Calculated properties

[PBEsol] Hf2IrNbO8 [Cmm2]: formation energy = -2.7 eV/atom
[PBEsol] Au3Zn [Pm-3m]: lowest optical phonon at the zone centre (negative if imaginary) = 69.42 cm⁻¹, electron-phonon coupling constant λ = 0.640, electrons' mean free path at 300 K = 6.442 nm
[r²SCAN] Ta3W [Fm-3m], at the lattice parameters of V3W: mean distance to the nearest neighbour = 2.622 Å, mean distance from the Ta site to its 8 nearest neighbours = 2.622 Å
[LDA] MnSi2 [P4/mmm]: density of states within about 0.2 eV of the Fermi level = 0.855 states/eV per atom, mean Fermi velocity = 2.428 10⁵ m/s, shear modulus (Hill average) = 116.2 GPa, Young's modulus (Hill average) = 291.1 GPa, elastic constant C11 = 302.5 GPa, elastic constant C12 = 127.2 GPa
[MACE-MPA-0 (machine-learned potential)] MgNaSb [F-43m]: lowest optical phonon at the zone centre (negative if imaginary) = 179.5 cm⁻¹
[optB88-vdW] Ba2N4SnZr [I-4]: shear modulus (Hill average) = 28.22 GPa, Young's modulus (Hill average) = 75.57 GPa, elastic constant C11 = 171.1 GPa, elastic constant C12 = 57.84 GPa, elastic constant C13 = 66.70 GPa
[mBJ] CaO6Sn2Sr [Amm2] (remark: doubtful): hole mass (harmonic mean over directions) = 3.140 m_e
[PBEsol] AcScTeO6 [P312] (remark: without LO-TO splitting): highest zone-center phonon frequency = 678 cm-1
[MACE-MPA-0 (machine-learned potential)] N3Ti2V2 [C2/m]: lowest optical phonon at the zone centre (negative if imaginary) = 136.0 cm⁻¹
[LDA] AlCa2O6Ta [Fm-3m]: mean electronic relative permittivity = 4.439, long-wavelength refractive index (mean over directions) = 2.107, birefringence (extraordinary less ordinary index) = 0.000
[r2SCAN+D3(BJ)] CdS5SeZn5 [P3m1]: mean electron effective mass = 0.18 m_e
[r²SCAN] BaBrClH [Pm], under biaxial strain of +1% in the (001) plane: energy relative to the unstrained cell = 0.773 meV/atom, mean in-plane stress, positive in tension = 0.472 GPa